transition-state theory on optB88-vdW//r2SCAN+rVV10 (no better than guessing on published processes) run on clean Mo(110) vs. amorphous SiO2 with 4.1 OH/nm², initial uptake of tetrakis(dimethylamido)molybdenum after the inhibitor aniline (100 Pa; a full layer wherever it stays), precursor at 10 Pa (remark: r2SCAN+rVV10 missed its lab check on sticking probabilities; first steps on ideal surfaces, not a film's selectivity; one patch of a glass that a learned potential made; the slab has a lower form; this approach missed its lab check on selectivity; uptake on SiO2 may be too high) finished: log10 of the uptake selectivity for Mo(110) over SiO2 (ratio of rates) at 150 °C = -18.3, log10 of the uptake selectivity for Mo(110) over SiO2 (ratio of rates) at 250 °C = -16.6, log10 of the uptake selectivity for Mo(110) over SiO2 (ratio of rates) at 350 °C = -15.4